Within HSE06 on r2SCAN geometries, a Ga atom (bonded to 5 O at 1.87 to 2.07 Å) in amorphous Ga2O3 (defect-free, quenched sample 4) (remark: such values missed their lab check; a learned potential made the glass) is found to have a quadrupole coupling C_Q of ⁷¹Ga of -16.1 MHz.

In on Hf's site next to a vacancy of O in monoclinic HfO2 (space group P21/c) (charge +2, spin 1/2, on the O site with 3 Hf at a mean 2.08 Å, about C1 symmetry, nucleus: O with 3 Hf at 2.04 to 2.20 Å, 2.5 Å from the atom with the most spin) was studied in HSE06, where its net p spin on the atom (in its PAW sphere) equals 0.118 electrons.